Computed values

Calculations on nitrogen-site carbon next to nitrogen-site carbon (C_N–C_N) in AlN (charge -1, spin 1/2, about Cs symmetry, nucleus: Al with 3 N at 1.90 to 1.91 Å and 1 C at 1.96 Å, 4.71 Å from the atom with the most spin) with r2SCAN on HSE06 geometries yield a net spin on the atom (in its Voronoi cell) of 0.049 electrons.